r2SCAN predicts that perovskite SrIrO3 [Pnma, no. 62] has a density of states at the Fermi level of 0.40 per eV per atom. r2SCAN gives RhPd5In2 intermetallic [Pbam, no. 55] an imaginary part of the interband dielectric function at 0.5 eV of 85, an imaginary part of the interband dielectric function at 0.75 eV of 44, an imaginary part of the interband dielectric function at 1 eV of 33, an imaginary part of the interband dielectric function at 1.25 eV of 28, an imaginary part of the interband dielectric function at 1.5 eV of 29 and an imaginary part of the interband dielectric function at 2 eV of 24. r2SCAN+rVV10 shifted to the HSE06 gap gives Na2HfGeTe4 [P2/m, no. 10] an index of refraction at 41° to the a-axis for a wavelength of 589 nm of 4.50, a refractive index at 589 nm at 24° to the c axis of 4.43 and an index of refraction along b at a wavelength of 589 nm of 4.19. r2SCAN predicts that the strontium tin silicide SrSnSi [C2/m, no. 12] has a partial DOS of Sr 4d states at EF per eV and Sr atom of 0.17, a partial DOS of Sn 5s states at EF per eV and Sn atom of 0.005, a partial DOS of Sn 5p states at EF per eV and Sn atom of 0.11 and a partial DOS of Si 3p states at EF per eV and Si atom of 0.087. r2SCAN predicts that ZrGa3 intermetallic [Pm-3m, no. 221] has a nearest-neighbour Zr–Ga distance of 2.89 Å. r2SCAN predicts that Sr2LaIn intermetallic [P4mm, no. 99] has an atomic volume of 42 A^3/atom. r2SCAN predicts that Nb12IrSn3 intermetallic [Pmmm, no. 47] has a spectral width of the hyperbolic regime of 0.00 eV and a mean imaginary dielectric constant ε₂ due to interband transitions at wavelengths of 800 to 2500 nm of 59. r2SCAN predicts that Zr3Ni5 intermetallic [Cmcm, no. 63] has a spectral width of the hyperbolic regime of 0.00 eV and a mean imaginary dielectric constant ε₂ due to interband transitions at wavelengths of 800 to 2500 nm of 54. r2SCAN gives SrAg6Al4 intermetallic [P-6m2, no. 187] a spectral width of the hyperbolic regime of 0.00 eV and a mean imaginary dielectric constant ε₂ due to interband transitions at wavelengths of 800 to 2500 nm of 47. r2SCAN predicts that La4PN2 [Cmcm] has a nearest-neighbour La–N distance of 2.39 Å and a nearest-neighbour La–P distance of 2.92 Å. r2SCAN predicts that NbVMoRu intermetallic [P4mm, no. 99] has a Ru 4d PDOS per atom integrated over occupied states of 7.3 and a band center ε_4d − EF of occupied Ru states of -3.20 eV. r2SCAN+rVV10 shifted to the HSE06 gap predicts that C12H8FeN10 [C2/m] has a refractive index n for 589 nm light polarised normal to (001) of 1.82, an index of refraction along b at a wavelength of 589 nm of 1.92 and a refractive index na at 589 nm of 2.05. When FePt3 (chemically disordered, Fm-3m) is measured, the magnetic anisotropy constant is 0.006 MJ/m³ (film, uniaxial Ku, disordered by ion irradiation). When FePt3 (disordered, Fm-3m) is measured, the saturation moment per atom is 1 μB (disordered by plastic deformation, 24.9 at.% Fe). r2SCAN+SOC predicts that FePt3 intermetallic [P6_3/mmc, no. 194] has a magnetocrystalline anisotropy constant of 2.29 MJ/m³, a magnetic anisotropy energy (MAE) of 0.84 meV per magnetic atom, a μ₀H_a of 5.9 T, a dimensionless magnetic hardness (κ) of 1.74, a theoretical maximum energy product of 189 kJ/m³ and a spin magnetisation of 0.97 T. r2SCAN+rVV10 gives BaPt(CN)4·4H2O [C2/c, no. 15] an O 2p PDOS per atom integrated over occupied states of 5.0, an occupied O 2p band centre relative to the VBM of -5.72 eV, a N 2p PDOS per atom integrated over occupied states of 3.7, an occupied N 2p band centre relative to the VBM of -4.14 eV, a H 1s PDOS per atom integrated over occupied states of 0.4 and an occupied H 1s band centre relative to the VBM of -8.63 eV. r2SCAN+rVV10 shifted to the HSE06 gap predicts that the bismuth manganese selenide Bi4MnSe7 [Cm, no. 8] has a computed absorption threshold measured from the band-gap energy of 0.19 eV, a photon energy at which the direct absorption coefficient reaches 10 μm⁻¹ of 1.84 eV, an absorption coefficient at 589 nm from direct transitions of 27 per μm and a η_max of an ideal 0.5 μm thick solar cell (direct transitions only) of 28.5 %. r2SCAN+rVV10 gives the europium cadmium phosphide Eu2CdP2 [Cmc2_1, no. 36] a density of states at the Fermi level of 0.12 per eV per atom. r2SCAN gives the nickel zinc silicide Ni6Zn5Si [Immm, no. 71] a bulk modulus B0 of 175 GPa. r2SCAN predicts that the yttrium tungsten boride Y3WB7 [Cmcm, no. 63] has a formation enthalpy of -0.6 eV/atom. r2SCAN predicts that Cs2CaF4 [I4/mmm] has a Pugh's ratio B/G of 2.29, a longitudinal sound velocity vL of 3.76 km s⁻¹, a speed of sound (transverse waves) of 1.98 km s⁻¹, an average sound velocity of 2.21 km s⁻¹, a Debye characteristic temperature of 237 K and a κ_min of 0.56 W/(m·K). r2SCAN gives the barium manganese protactinium oxide Ba4MnPa3O12 [Im-3m, no. 229] a Pa 5f PDOS per atom integrated over occupied states of 1.8, a band center ε_5f − EF of occupied Pa states of -4.24 eV, an O 2p PDOS per atom integrated over occupied states of 4.8 and a band center ε_2p − EF of occupied O states of -5.55 eV. r2SCAN gives SnSb3(PO4)4 [Pm, no. 6] an average QTAIM atomic volume of Sn of 18.1 Å^3, an average QTAIM atomic volume of Sb of 19.2 Å^3, an average QTAIM atomic volume of P of 2.8 Å^3 and an average QTAIM atomic volume of O of 15.3 Å^3. r2SCAN gives the iron ruthenium aluminum silicide FeRuAlSi [F-43m, no. 216] an atomic volume of 12 A^3/atom. r2SCAN+U predicts that LiVHP2O7 [P-1, no. 2] has a Neel temperature of 7.3 K, a mean-field transition temperature TMF of 33 K, a θCW of -28 K, a bandwidth of spin-wave excitations of 4.2 meV, a speed of the fastest magnons of 1.6 km s⁻¹ and a spin-wave velocity along the slowest direction of 0.92 km s⁻¹. r2SCAN+rVV10 gives the sodium yttrium uranium telluride Na3YU2Te6 [C2/m, no. 12] a maximum local spin magnetic moment μ_spin within a sphere of 2.78 Bohr magnetons. r2SCAN predicts that La3Ni4Ge2Si2 [Immm, no. 71] has a La 5d PDOS per atom integrated over occupied states of 2.2, a band center ε_5d − EF of occupied La states of -2.55 eV, a La 4f PDOS per atom integrated over occupied states of 0.2, a band center ε_4f − EF of occupied La states of -1.66 eV, a Ni 3d PDOS per atom integrated over occupied states of 8.9 and a band center ε_3d − EF of occupied Ni states of -1.92 eV. r2SCAN+rVV10 predicts that the barium gold uranium sulfide Ba2AuUS5 [Cmc2_1, no. 36] has a U-site μ_spin magnitude (incl. SOC) of 1.31 Bohr magnetons and a net spin magnetisation including spin-orbit coupling of 1.23 μB per formula unit. r2SCAN predicts that Ca8PdAu2 intermetallic [C2/m, no. 12] (remark: metallic, and in good metals electrons carry most of the heat) has a Pugh's ratio B/G of 2.96, a longitudinal sound velocity vL of 3.37 km s⁻¹, a speed of sound (transverse waves) of 1.63 km s⁻¹, an average sound velocity of 1.83 km s⁻¹, a Debye characteristic temperature of 167 K and a κ_min of 0.35 W/(m·K). r2SCAN predicts that Ga2Se2S [Cc, no. 9] has a bulk modulus B0 of 36 GPa. r2SCAN gives the lithium strontium iron nitride LiSr2Fe2N3 [C2/c, no. 15] an electric field gradient (EFG) Vzz at lithium nuclei of -0.50 ×10²¹ V/m², an electric field gradient asymmetry η at the lithium nucleus of 0.02, a size of the Li NMR quadrupolar coupling CQ of 0.480 MHz, a maximum lithium nuclear quadrupole resonance (NQR) frequency of 0.240 MHz, an electric field gradient (EFG) Vzz at strontium nuclei of -5.42 ×10²¹ V/m² and an electric field gradient asymmetry η at the strontium nucleus of 0.64. r2SCAN+rVV10 predicts that the rubidium gadolinium chloride Rb2GdCl5 [Pnma, no. 62] has a fully spin-polarised energy range at the top of the valence band of 0.02 eV and an E_CBM(opposite spin) − E_CBM of 1.19 eV. r2SCAN predicts that BaPd2Si2 [C2/c] has an imaginary part of the interband dielectric function at 3 eV of 7.5 and an imaginary part of the interband dielectric function at 5 eV of 5.4. r2SCAN gives Pd2AgTl intermetallic [P4/mmm, no. 123] an average QTAIM atomic volume of Pd of 17.2 Å^3, an average QTAIM atomic volume of Ag of 16.3 Å^3 and an average QTAIM atomic volume of Tl of 18.3 Å^3.